| compound | symmetry | system | functional | result | expt. |
|---|---|---|---|---|---|
| Al2 La3 O9 Ti1 | Cmmm, orthorhombic | ε$_{biax}$ = +0.8% in the (001) plane | r²SCAN | mean atomic volume 11.4 Å^3/atom | - |
| smithsonite (ZnCO$_{3}$) | R-3c, rhombohedral | - | GGA-PBEsol | directionally averaged hole effective mass (harmonic mean) 1.652 m_e | - |
| karrooite (MgTi2O5) | Cmcm | +3% biaxial strain in the (001) plane | GGA-PBE | computed minimum vertical band gap 2.579 eV | unstrained MgTi2O5 (pseudobrookite, Cmcm): band gap 3.4 eV |
| Cd2AsCl | R3m | +2.4% biaxial strain in the (0001) plane | GGA-PBEsol | total energy per atom referenced to zero strain 8.648 meV atom⁻¹; ⟨σ$_{∥}$⟩ (tension positive) 2.030 GPa | - |
| bcc Ta | - | - | GGA-PBE | lattice constant a 3.319 Å; crystal density 16.44 g cm⁻³; average nearest-neighbor distance ⟨d$_{NN}$⟩ 2.874 Å; shortest bond length from Ta to its first coordination sphere 2.874 Å; longest center-to-vertex distance in the Ta coordination polyhedron 2.874 Å | a = 3.303 Å (293 K, X-ray diffraction), density 16.66 g/cm³ (bcc, 298 K) |
| Si1 Sn2 | P3m1, trigonal | - | GGA-PBEsol | mean atomic volume 30.8 Å^3/atom | - |
| Al1 As3 Ga3 P1 | Amm2, orthorhombic | under uniaxial strain of +0.8% in the [010] direction | DFT-LDA | directionally averaged hole effective mass (harmonic mean) 0.142 m_e; total energy per atom referenced to zero strain 0.538 meV atom⁻¹; σ$_{uniaxial}$ (tensile > 0) 0.981 GPa | - |
| Ge2 Hf1 O8 Zr1 | I-4, tetragonal | under uniaxial strain of -1% in the [110] direction | MACE-MPA-0 (machine-learned potential) | total energy per atom referenced to zero strain 0.925 meV atom⁻¹; σ$_{uniaxial}$ (tensile > 0) -2.707 GPa | - |